Computed values

gas-phase reaction Hf(NMe2)4(AsH3) → Hf(NMe2)4 + AsH3
functional: ωB97M(2)//PBE0-D3(BJ)
remark: not checked against measurements; a ligand is only loosely held
bond strength as the dissociation enthalpy at T = 298 K: 13.4 kJ mol⁻¹

amorphous InGaZnO4 (cooled at 270 K/ps), In atom (with a share of the trapped electrons; neighbours O at 2.09, 2.22, 2.27, 2.39 and 2.43 Å; nearest metal In at 2.84 Å; 3.17 Å from the defect) at interstitial H (charge -1; as a hydroxyl; nearest metals Ga at 2.3 Å, Ga at 2.3 Å, Zn at 2.4 Å, Zn at 2.5 Å and In at 3.2 Å)
functional: r2SCAN
remark: a learned potential made the glass; metals trap two of the electrons, and in HSE06 such forms are almost never as stable as charge +1; includes a lasting rearrangement of the glass
Δn_s in the atomic sphere relative to the same atom without the defect: 0.08

vacuum-separated ZrO2 (101) slab containing 8 cation planes and constructed from the non-centrosymmetric orthorhombic structure (space group Pca2_1), polar axis ∥ c, biaxial strain ε = -3%, uncapped, P+ and P− faces as in the as-cut film
functional: r²SCAN+rVV10
remark: not checked against measurements; the film left that phase as it relaxed, and what it became depends on the search
avg. O bond length (O CN = 2, negative polar face): 2.05 Å
average net Bader charge of O with 2 cation neighbors at the P− surface: -1.24 e
avg. O bond length (O CN = 3, negative polar face): 2.15 Å
average net Bader charge of O with 3 cation neighbors at the P− surface: -1.30 e

gaseous In(iPr)3⁺, doublet, cation of: triisopropylindium
functional: ωB97X-D3(BJ)
zero-point vibrational energy (ZPVE): 7.589 eV

alpha-quartz SiO2 (P3221), Ga on Si's site, charge +1, spin 1, about C1 symmetry, nucleus: Si with 4 O at 1.58 to 1.69 Å, 1.69 Å from the atom with the most spin, the lower in isotropic coupling's size of 2 such
functional: DD-PBE0 on HSE06 geometries
remark: HSE06, which gave the structure, may spread the hole too far; the isotropic part lacks core polarization
²⁹Si a_iso: 15.1 MHz
A_dip(²⁹Si) (A∥ = A_iso + 2A_dip): 0.40 MHz

amorphous oxide with a metal composition of In:Ga:Zn = 2:1:1, In atom (bonded to 5 O; 3.54 Å from the defect) at an O vacancy holding two H (charge 0; as two H on metals; the missing O was bonded to 4 In; nearest metals In at 1.9 Å, In at 2.4 Å, In at 2.6 Å, In at 3.5 Å and In at 3.6 Å)
functional: HSE06 on r²SCAN geometries
remark: such values missed their lab check, which had only other elements; a learned potential made the glass; includes a lasting rearrangement of the glass
¹¹⁵In quadrupole coupling C_Q (eQV_zz/h): -257 MHz

gaseous GeMe3(NCO), name: (isocyanato)trimethylgermane
functional: ωB97X-D3(BJ)
q_Hirshfeld(Ge): 0.49 e
q_Hirshfeld per Me ligand: -0.06 e
Hirshfeld charge on the isocyanato ligand: -0.30 e

zinc blende gallium(III) arsenide, vacancy-H pair (V_{As}–H_{i}), charge -1, spin 1/2, about C1 symmetry, nucleus: H with 1 Ga at 1.58 Å, part of the defect, 2.56 Å from the atom with the most spin
functional: HSE06
remark: this charge is never the stable one
¹H Fermi contact coupling: -0.93 MHz
¹H anisotropic hyperfine constant b (A∥ = a + 2b): 5.44 MHz
Voronoi spin population of the atom: 0.069 electrons
integrated p spin density inside the atomic PAW sphere: 0.001 electrons

gas-phase dissociative electron attachment e⁻ + HfCp(OH) → Hf(OH)⁻ + Cp
functional: PBE0-D3(BJ)//ωB97X-D3(BJ)
remark: not checked against measurements
thermochemical threshold at 0 K: 4.24 eV

isolated Mg⁰–Zr⁰ atom pair, different orbitals for different spins, lowest state found
functional: scalar-relativistic r²SCAN
⟨S²⟩ value at R = 1.8 Å: 6.22
⟨S²⟩ value at R = 2 Å: 6.22
⟨S²⟩ value at R = 2.2 Å: 6.17
⟨S²⟩ value at R = 2.4 Å: 6.02
⟨S²⟩ value at R = 2.6 Å: 6.01

rock salt magnesia, Al interstitial (Al_{i}), charge state +3, free-carrier scattering neglected, defect concentration 1 × 10²⁰ cm⁻³
functional: HSE06 (partly with r²SCAN force constants) + T-matrix and Boltzmann transport
remark: the same calculation in r2SCAN missed its lab check on dopants that give free carriers; the defect's scattering is probably a little low
κ_L (300 K, boundary MFP 20 nm): 13.4 W/m-K
κ_L (300 K, boundary MFP 100 nm): 18.9 W/m-K
κ_L (300 K, boundary MFP 1000 nm): 24.3 W/m-K

interstitial O near the interface of amorphous Al2O3 on amorphous InGa3Zn2O8, 1.6 Å into the amorphous InGa3Zn2O8 from interface 2, bonded to 1 O at charge +2, bonded to 2 Ga + 1 Zn at charge -2
functional: HSE06
remark: one site in one model
net magnetic moment (spin only) in charge state -1: 1 μB
shortest bond distance from the O atom, to a neighbouring Zn, charge state -1: 1.995 Å
IAO atomic charge of O for the defect in charge state -1: -0.66 e
Hirshfeld spin population of the most spin-polarized atom, O, charge state -1: 0.73 μB